First-principles data

crystal	symmetry	case	method	remark	formation energy from the elements [eV per atom]
SrLa2SnO6	P21/c	-	GGA-PBEsol	-	-2.76
Zr₃TiAs₄	P3m1	-	DFT-LDA	doubtful: it includes the strain energy of another functional's geometry	-1.20
Ba₂Al	C2/m	-	r²SCAN+rVV10	doubtful: it includes the strain energy of another functional's geometry	-0.12
TiTaCo₂Al₄	P4mm	-	r²SCAN	-	-0.30
CaZrGe2O7	C2	-	MACE-MPA-0 (machine-learned potential)	-	-2.61
In₂SbBi	I4̄2d	-	GGA-PBEsol	-	-0.01
Cu2AlGaO4	Imm2	-	r²SCAN	-	-1.93
Pd₂Au₃In₂	C2/m	-	r²SCAN	-	-0.34
In₃GaS₆	P1	-	PET-OMat-S+D3(BJ) (machine-learned potential)	-	-0.66
InVSe2	P-6m2	-	GGA-PBEsol	-	-0.62
InSb₂Se	R3m	isolated sheet, number of layers: 1	r²SCAN+D3(BJ)	-	-0.14
MgCdHf₂Bi₂	Cmcm	-	GGA-PBEsol	-	-0.19